With MEAM (force field), we obtain for MnCo$_6$ in C2/m a bulk modulus K of 191 GPa.

With HSE06, we obtain for AgNa$_4$Cl$_5$ in Immm a bulk modulus K of 28 GPa.

Calculations on C$_{20}$H$_{12}$As$_4$S$_4$ in C2/c with PET-MAD-S 1.6+D3(BJ) (machine-learned potential) yield a bulk modulus K of 10 GPa.

With PET-OMat-S (machine-learned potential), we obtain for ZrMoN2 in P-6 a bulk modulus K of 262 GPa.

With LDA, we obtain for Fe$_2$Co$_3$MnNi$_2$ in Cmmm (remark: not the ground state; doubtful) a bulk modulus K of 245 GPa.

With MACE-MPA-0 (machine-learned potential), we obtain for SrCaPb4O10 in P1 a bulk modulus K of 90 GPa.

Calculations on AgTlSiSe4 in I-4 with PBEsol yield a bulk modulus K of 33 GPa.

With MACE-MPA-0 (machine-learned potential), we obtain for Sn$_3$Ge$_{12}$Pb in P3m1 a bulk modulus K of 57 GPa.

Calculations on antifluorite Li$_2$Se in Fm$\bar{3}$m with MACE-MPA-0 (machine-learned potential) yield a bulk modulus K of 36 GPa.

Calculations on Mn$_{13}$Fe$_3$ in Amm2 with PBEsol (remark: doubtful) yield a bulk modulus K of 201 GPa.

Calculations on Ba3CaSe4 in P4/mmm with HSE06 yield a bulk modulus K of 40 GPa.

With Stillinger-Weber (force field), we obtain for Cd$_4$ZnS$_4$Te in Imm2 a bulk modulus K of 63 GPa.

With PBEsol, we obtain for MgZn3SeTe3 in R3m a bulk modulus K of 50 GPa.

With vdW-DF-cx, we obtain for NaIrS$_2$ in P$\bar{3}$m1 a bulk modulus K of 78 GPa.

With r2SCAN+rVV10, we obtain for TiZr$_2$S$_2$Se$_4$ in P3m1 (at 0.5 GPa) a bulk modulus K of 40 GPa.

With r2SCAN, we obtain for SrPdFeAl$_5$ in Imm2 a bulk modulus K of 74 GPa.